## orthorhombic ZnSbP in I2₁2₁2₁, in the unit cell of ZnAsP
r2SCAN results
wavenumber of the lowest-lying optical phonon at the Brillouin zone centre (negative if imaginary): 70.72 1/cm

## trigonal SnGeSiO₆ in P312
rigid-ion Morse (force field) results
remark: without LO-TO splitting
top zone-centre optical mode: 912 1/cm

## tetragonal FePtCu₂ in P4mm
r2SCAN results
volume per atom: 13 Å^3/atom

## ZrAgGa in C2/m
HSE06 results
E_form: -0.3 eV/atom

## Sc3N2 in P-3m1, +1% biaxial strain in the (0001) plane
v2-sregTM results
density of states N(E) averaged over approximately EF ± 0.2 eV: 0.324 states/eV per atom

## orthorhombic ordered Hg₀.₆Zn₀.₄S in Imm2
HSE06 results
computed band gap: 1.3 eV

## orthorhombic LuAu₄In in Cmmm
r2SCAN results
computed band gap: 0.0 eV

## rhombohedral Ge₄SF₆ in R3
HSE06+D3(BJ) results
remark: doubtful
harmonic average of the effective mass of holes over crystal directions: 1.351 m₀

## trigonal TiNb₅Al₂C₄ in P3m1
PBEsol results
intrinsic resistivity at 300 K: 41 μΩ-cm

## Ba2Ga2TaNbO10 in P-1, +2.4% biaxial strain in the (001) plane, other dimensions held
vdW-DF3-opt2 results
computed band gap: 3.0 eV

## tetragonal CaLa₂AlO in P4/mmm
SevenNet-0 (machine-learned potential) results
compression modulus: 63 GPa

## monoclinic ordered ZnGeP₀.₅As₁.₅ in C2
MACE-MPA-0+D3(BJ) (machine-learned potential) results
compression modulus: 76 GPa

## monoclinic Sr₃La₃P₃TeSe₂ in Cm
LDA results
remark: doubtful: it includes the strain energy of another functional's geometry
E_form: -1.7 eV/atom

## monoclinic ordered MgS₀.₂₅Te₀.₅Se₀.₂₅ in Pm
SevenNet-l3i5 (machine-learned potential) results
Hill shear modulus: 17.09 GPa
aggregate Young's modulus Y (VRH): 44.71 GPa
maximum phonon frequency at Γ (simulation cell): 304.8 1/cm
enthalpy of mixing ΔH_mix from the Amm2 end members Mg₄STe₃ and Mg₄SSe₃: 13.02 meV per atom
VRH Poisson's ratio: 0.308
vL (polycrystal): 4.342 km s⁻¹

## 3R-NbS₂, under +0.75% shear between [112̄0] and [11̄00]
rVV10 results
wavenumber of the lowest-lying optical phonon at the Brillouin zone centre (negative if imaginary): 202.2 1/cm

## monoclinic Y₃Sc₂InN₆ in C2/m
HSE06 results
remark: without LO-TO splitting
top zone-centre optical mode: 609 1/cm